DFT-r2SCAN run on Y₄CuGe₈ (space group #25) finished: elastic modulus c44 = 53.6 GPa, elastic modulus c55 = 62.1 GPa, elastic modulus c66 = 66.4 GPa
DFT-r2SCAN run on ScZrIn₆ (space group #123) finished: elastic modulus c11 = 109 GPa, elastic modulus c12 = 55.1 GPa, elastic modulus c13 = 55.2 GPa, elastic modulus c33 = 107 GPa, elastic modulus c44 = 18.8 GPa, elastic modulus c66 = 20.1 GPa
DFT-r2SCAN run on ScNiGa₂ (space group #63) finished: elastic modulus c44 = 83.1 GPa, elastic modulus c55 = 111 GPa, elastic modulus c66 = 52.9 GPa
DFT-r2SCAN run on CuV₂O₆ (space group #2) finished: elastic modulus c11 = 220 GPa, elastic modulus c12 = 24.4 GPa, elastic modulus c13 = 63.4 GPa, elastic modulus c22 = 88.2 GPa, elastic modulus c23 = 25.2 GPa, elastic modulus c33 = 105 GPa
DFT-r2SCAN run on K₆Ti₂O₇ (space group #14) finished: elastic modulus c44 = 21.7 GPa, elastic modulus c55 = 17.0 GPa, elastic modulus c66 = 18.7 GPa, elastic modulus c15 = 0.5 GPa, elastic modulus c25 = 1.9 GPa, elastic modulus c35 = 5.0 GPa
DFT-r2SCAN run on LaY₂Rh (space group #62) finished: elastic modulus c44 = 11.6 GPa, elastic modulus c55 = 25.3 GPa, elastic modulus c66 = 25.4 GPa
DFT-r2SCAN run on CaYNi₂ (space group #38) finished: elastic modulus c11 = 96.1 GPa, elastic modulus c12 = 43.6 GPa, elastic modulus c13 = 44.1 GPa, elastic modulus c22 = 87.5 GPa, elastic modulus c23 = 42.9 GPa, elastic modulus c33 = 65.6 GPa
DFT-r2SCAN run on CaRhTeO6 (space group P-31c) finished: elastic modulus c11 = 254 GPa, elastic modulus c12 = 118 GPa, elastic modulus c13 = 64.7 GPa, elastic modulus c33 = 115 GPa, elastic modulus c44 = 48.4 GPa, elastic modulus c15 = 10.9 GPa